Q: What does r2SCAN give for an O atom (bonded to 2 In, 1 Ga and 1 Zn; 3.21 Å from the defect) at an O vacancy (charge 0; the missing O was bonded to 2 In, 1 Ga and 1 Zn; nearest metals Zn at 1.5 Å, In at 1.9 Å, Ga at 2.1 Å, In at 3.0 Å and Ga at 3.6 Å) in amorphous InGaZnO4 (cooled at 3 K/ps) (remark: such values missed their lab check; a learned potential made the glass; includes a lasting rearrangement of the glass)?
A: The ¹⁷O C_Q is 3.80 MHz and the η (EFG) is 0.65.